Formula  Symmetry  Case  Method  Remark  Result  experiment
Ba2TiNbO6  No. 225  -  MGGAC  doubtful  density of states within about 0.4 eV of the Fermi level 0.213 states/eV per atom  -
NbW2MoB4  No. 38  neutral boron vacancy defect (Vac_B) (site 3 of 3), 24-site supercell, all Δμ = 0 relative to the elemental phases  PBEsol  -  formation energy 1.36 eV  -
V2MoRuCN  C2  -  MVS  -  density of states within about 0.4 eV of the Fermi level 0.619 states/eV per atom  -
Sc4AuAg2In  No. 166  neutral silver vacancy defect (Vac_Ag), supercell size: 32 atoms  r2SCAN  -  mean outward shift of the defect site's first shell of neighbours -0.038 Å; largest shift of a host atom 0.123 Å  -
Sn4Hg2S3Te3  No. 6  -  GW (G0W0@r²SCAN)  -  onset of strong absorption (10 per μm) 1.470 eV; reflectance at 589 nm 51.03 %; refractive index at 589 nm 4.337; extinction coefficient at 589 nm 2.635; refractive index at 193 nm 1.302; extinction coefficient at 193 nm 1.766  -
LaFeCN  No. 129  gallium substituting for iron (Ga_Fe), 1-in-8 replacement  r2SCAN  doubtful: the cells may be in different spin or electronic states, so their differences needn't come from the stated change  substitution energy -0.53 eV  -
Ta6W5Mo  Immm  neutral Ta vacancy (next to 1 Mo and 7 W), 24-atom cell  HSEsol  -  density of states within about 0.4 eV of the Fermi level 0.690 states/eV per atom  -
In4HgTe3  No. 13  bismuth substituting for tellurium (Bi_Te) (site 2 of 3), 1-in-12 replacement  HSE06  doubtful: it includes the strain energy of another functional's geometry  substitution energy 0.84 eV  -
strontium pyrotantalate (Sr2Ta2O7)  No. 12  (1 1 0) slab, 16.7 Å thick film  r2SCAN  -  electron affinity 1.75 eV  -
thortveitite-type Sc2Ge2O7  C2/m  Rh substituting for Sc, 1 in 6  HSE06  -  calculated widest gap near the Fermi level 3.967 eV; calculated gap between filled and empty levels 3.967 eV  -
Pt4Ni4Ga  -  (100) surface slab, ≈8-Å-thick layer with the outermost Ni substituted by Co, indices in the ordered crystal's lattice basis  PBEsol  -  density of states within about 0.2 eV of the Fermi level 1.285 states/eV per atom; spin polarisation near the Fermi level -57.63 %; largest spin moment on one atom 1.838 μB  -
MgPb4Se5  No. 12  neutral selenium vacancy defect (Vac_Se) (site 3 of 3), 30-site supercell, all Δμ = 0 relative to the elemental phases  PBEsol  -  formation energy 2.40 eV  -
La3IrAu  No. 63  (1 1 0) slab, 11.9 Å thick film  BEEF-vdW  -  density of states within about 0.2 eV of the Fermi level 1.039 states/eV per atom  -
HfZrSiGeO8  No. 119  -  SevenNet-0 (machine-learned potential)  -  shear modulus (Hill average) 84.75 GPa; Young's modulus (Hill average) 222.6 GPa; elastic constant C11 351.1 GPa; elastic constant C12 77.15 GPa; elastic constant C13 131.4 GPa; elastic constant C33 423.6 GPa  -
BeCdHgTe3  No. 8  -  PET-MAD-S 1.6 (machine-learned potential)  -  bulk modulus 43 GPa  -
ZrCuGeAs  No. 129  (1 0 0) slab, 9.2 Å thick film  HSE06  -  work function 4.54 eV  -
ScBiSb2Te6  No. 160  hafnium substituting for bismuth (Hf_Bi), 1-in-4 replacement  r²SCAN+D3(BJ)  -  lattice constant a 4.243 Å; lattice constant c 62.14 Å; mean distance from the doped site to its 6 nearest neighbours 2.945 Å; change in volume per atom -0.947 %  -
Cu2ZnSnSe4  I-42m  Zr substituting for Sn, 1 in 5  LC-ωPBE  -  calculated widest gap near the Fermi level 5.702 eV; calculated gap between filled and empty levels 5.702 eV  undoped Cu2ZnSnSe4 (kesterite, I-4): band gap 1.0 eV (approximate value)
IrNi3Se8  -  two-dimensional (2D) nanosheet  HSE06  -  density of states within about 0.4 eV of the Fermi level 0.333 states/eV per atom  -
Pt2NiPdAu2Ga2  No. 99  -  PET-OMat-S (machine-learned potential)  -  volume 15.2 Å³ per atom  -
Sr2AuIn3  No. 8  -  HSE06  -  density of states within about 0.2 eV of the Fermi level 0.401 states/eV per atom  -
ZrPd2Ag  No. 123  (1 1 0) slab, 9.7 Å thick film  HSE03  -  density of states within about 0.2 eV of the Fermi level 0.366 states/eV per atom  -
Ruddlesden–Popper Sr3Ti2O7  I4/mmm  Ag substituting for Ti, 1 in 8  PBEsol  -  substitution energy 10.92 eV  -
La2Ni4Sb2CN  No. 12  -  r2SCAN  -  density of states within about 0.4 eV of the Fermi level 0.680 states/eV per atom; shear modulus (Hill average) 48.89 GPa; Young's modulus (Hill average) 128.5 GPa; energy of mixing from LaNi2SbN and LaNi2SbC in the Cmcm structure 1.805 meV/atom; Poisson's ratio (Hill average) 0.314; longitudinal speed of sound in a polycrystal 4.806 km/s  -